Calculated properties

| Crystal | Symmetry | Case | Functional | Remark | Result |
|---|---|---|---|---|---|
| low-density a-InGaZnO4 (ρ = 5.24 g/cm³) | - | Ga atom (neighbours O at 1.84, 1.86 and 1.89 Å; H at 1.53 Å; nearest metal Zn at 2.85 Å; 1.53 Å from the defect) at an O vacancy holding one H (charge -1; as H on metal; the missing O was bonded to 2 In and 1 Ga; nearest metals In at 1.6 Å, In at 2.0 Å, In at 2.9 Å, In at 3.5 Å and Ga at 3.5 Å) | HSE06 on r²SCAN geometries | such values missed their lab check; a learned potential made the glass; metals trap two of the electrons, and in HSE06 such forms are almost never as stable as charge +1 | quadrupole coupling C_Q of ⁷¹Ga -27.5 MHz; field-gradient asymmetry η 0.10 |
| an isolated pair of neutral Nb and Xe atoms | - | lowest electronic state found, relative to the separate atoms | scalar-relativistic MP2 | not checked against measurements | interaction energy (2.4 Å apart) 0.822 eV; interaction energy (2.6 Å apart) 0.171 eV; interaction energy (2.8 Å apart) -0.069 eV; interaction energy (3 Å apart) -0.135 eV |
| amorphous In-Ga-Zn oxide (In:Ga:Zn = 2:1:2) | - | Zn atom (with a share of the trapped electrons; neighbours O at 1.94, 1.98 and 2.21 Å; nearest metal In at 2.71 Å; 4.77 Å from the defect) at interstitial H (charge -1; as a hydroxyl; nearest metals In at 2.6 Å, Zn at 2.7 Å, In at 2.7 Å, In at 2.7 Å and In at 2.8 Å) | HSE06 on r²SCAN geometries | such values missed their lab check; a learned potential made the glass; it may ionize in a larger cell; metals trap two of the electrons, and in HSE06 such forms are almost never as stable as charge +1; includes a lasting rearrangement of the glass | quadrupole coupling C_Q of ⁶⁷Zn -24.4 MHz; field-gradient asymmetry η 0.59 |
| bare Ru(0001) | - | reaction Hf(NMe2)4 → Hf(NMe2)3* + NMe2* (Hf(NMe2)4 = tetrakis(dimethylamido)hafnium) at a full inhibitor layer of HCOOH (bound by HCOOH → CHO2* + ½ H2; 7.6 per nm²), less one molecule per cell,, 1.57 nm² cell | r²SCAN+rVV10 | the inhibitors move aside, over an unknown barrier | reacting Hf-N distance at the transition state 3.07 Å; reacting N-Ru distance at the transition state 3.14 Å |
| clean germanium (001) surface with a 2×1 reconstruction | - | reaction PH3(g) → PH2* + H* (dissociative adsorption; PH2 goes to the Ge atom and H to the Sn atom) at the two atoms of one dimer (bare Ge and bare Sn), 2.56 nm² cell | transition-state theory on RPBE//r²SCAN+rVV10 | r2SCAN+rVV10 missed its lab check on barriers | log10 of the rate of crossing the barrier in s⁻¹ (from the gas at 1 Torr, per free site, 300 °C) -3.9; log10 of the rate of crossing the barrier in s⁻¹ (from the gas at 1 Torr, per free site, 400 °C) -3.0; log10 of the rate of crossing the barrier in s⁻¹ (from the gas at 1 Torr, per free site, 500 °C) -2.3; log10 of the rate constant of crossing the barrier in s⁻¹ (from the adsorbed state, 300 °C) 3.4; log10 of the rate constant of crossing the barrier in s⁻¹ (from the adsorbed state, 400 °C) 4.8; log10 of the rate constant of crossing the barrier in s⁻¹ (from the adsorbed state, 500 °C) 5.7 |
| bare (111) face of platinum | - | reaction SiMe3(NMe2) → SiMe3* + NMe2* (SiMe3(NMe2) = (dimethylamino)trimethylsilane), 1.07 nm² cell, gas at 10 Pa | transition-state theory on r²SCAN+rVV10 | this method missed its lab check on sticking probabilities; its electronic state is in doubt; the product can fall back, so it assumes a further step that takes 1 s; with estimated vibrations | log10 of the net rate per site in s⁻¹, ignoring competing reactions (150 °C) 0.6; log10 of the net rate per site in s⁻¹, ignoring competing reactions (250 °C) 1.9; log10 of the net rate per site in s⁻¹, ignoring competing reactions (350 °C) -0.6; log10 of the net rate per site in s⁻¹, ignoring competing reactions (450 °C) -2.7 |
| GaN | - | gallium monovacancy, charge 0, spin 3/2, about C3v symmetry, nucleus: Ga with 4 N at 1.92 to 1.95 Å, 1.92 Å from the atom with the most spin, mean of 3 alike | r²SCAN on HSE06 geometries | the isotropic part lacks core polarization; in a test radical the isotropic part was over 25% off the all-electron value | isotropic ⁶⁹Ga hyperfine coupling a -31.0 MHz; axial ⁶⁹Ga hyperfine coupling b (A∥ = a + 2b) 0.96 MHz |
| Rh3LaSi2 | Imma | r2SCAN structure, axes c < a < b | LAK + Boltzmann transport with a constant mean free path | not checked against measurements | transverse orbital magnetoresistance Δρ/ρ (averaged over three axes, with field times mean free path at 100 T nm) 1.6 %; transverse orbital magnetoresistance Δρ/ρ (averaged over three axes, with field times mean free path at 1000 T nm) 70 %; longitudinal orbital magnetoresistance Δρ/ρ (averaged over three axes, with field times mean free path at 100 T nm) 0.52 %; longitudinal orbital magnetoresistance Δρ/ρ (averaged over three axes, with field times mean free path at 1000 T nm) 11 % |
| SiO2/Si0.25Ge0.75(001) stack (unstrained substrate) | - | Si atom (bonded to 4 O at 1.60 to 1.62 Å; 6.0 Å into the amorphous SiO2 from the interface) in a stack | r²SCAN ΔSCF on HSE06 geometries | atoms' shifts narrowly missed their lab check; one small model of the interface; the alloy is an ordered stand-in; the frozen core made Si's shifts 12% too large in test molecules; includes this model's interface dipole | core-level Si 2p binding-energy shift (relative to the mean line inside the Si0.25Ge0.75) 4.19 eV |
| interstitial N in the subsurface of Al-terminated θ-CuAl2(001) | - | 1.4 N atoms/nm², most stable site up to 2.15 Å deep | r²SCAN+rVV10 on rescaled rev-vdW-DF2 geometries | the same calculation in rev-vdW-DF2 missed its lab check on pure metals | absorption energy (N taken from gaseous NH3 minus 3/2 H2, negative if exothermic) 0.37 eV; energy relative to N on the surface 0.99 eV |
| shorted metal-ferroelectric-metal structure of Pca2_1 Hf0.5Zr0.5O2(001) with Ti-terminated TiN(111) as top and bottom electrodes | - | 8 cation planes thick, ordered alloy, at +2% biaxial strain, rock-salt TiN strained to fit the film, abrupt single-domain model, polarization counted from cubic fluorite, planes counted from the interface that the polarization points away from | r²SCAN+rVV10 | not checked against measurements | mean cation Bader charge in cation plane 7 2.61 e; mean cation Bader charge in cation plane 8 1.85 e |
| NEt3 adsorbed on α-cristobalite SiO2(101) with 4.9 single silanols per nm² | - | coverage 0.61 per nm², intact | ωB97M-V//r²SCAN+rVV10 | the same calculation in r2SCAN+rVV10 missed its lab check | adsorption energy (negative if bound) -0.97 eV |
| OsHfP | P-62m | r2SCAN structure | DFT-r2SCAN | - | product ρλ of resistivity and mean free path (constant mean free path, along a) 30.5 ×10⁻¹⁶ Ω m²; product ρλ of resistivity and mean free path (constant mean free path, along c) 8.13 ×10⁻¹⁶ Ω m²; product ρλ of resistivity and mean free path (constant mean free path, from the conductivity's mean over directions) 15.9 ×10⁻¹⁶ Ω m² |
| bixbyite In2O3 | Ia-3 | boron substitutional on indium, C2-symmetric In site, neutral, B relaxed off the site, like an interstitial beside a vacancy, 1e20 defects/cm³, 300 K, relaxation-time approximation | r²SCAN + T-matrix and Boltzmann transport | this method missed its lab check | phonon frequency (below which 50% of the heat is carried) 1.2 THz; phonon mean free path (below which 50% of the heat is carried) 170 nm |
| single Zn atom on suspended single-layer GaSe with one V_Se in the top face | - | - | HSE06+rVV10 on r²SCAN+rVV10 geometries | the same calculation in r2SCAN+rVV10 missed its lab check; may not be converged; a lower state that displaces an atom of the sheet isn't counted | binding energy (at its deepest site, against the free atom, positive if bound) 1.17 eV; energy relative to an adatom on the pristine sheet (at its deepest site) -1.01 eV |
| MoS2 monolayer with O on 8.6 S sites per nm² | - | 1.40 nm² cell | RPBE//r²SCAN+rVV10 | - | shift of the vacuum level from the unmodified surface (against the potential deep in the slab) 0.98 eV |